Simulation summary

RPBE run on cubic BiPtSe(1 0 0) surface (P2₁3, No. 198) finished: surface formation energy = 0.26 J/m^2